r²SCAN predicts that half-Heusler YNiSb ((001) biaxial strain, ε = -0.8%) has a ρ of 7.136 g/cm³, a mean nearest-neighbour distance of 2.731 Å, a shortest center-to-vertex distance in the Ni coordination polyhedron of 2.731 Å, a longest Ni bond length in the first coordination shell of 2.731 Å and a relative change in the (001) interplanar spacing of 0.368 %.
r²SCAN gives W3GaC2 (P63/mmc) a ρ of 14.39 g/cm³, a mean nearest-neighbour distance of 2.232 Å, a lattice constant a of 3.070 Å, a cell length c of 18.24 Å and a mean distance between the W site and its first-shell neighbors of 2.149 Å.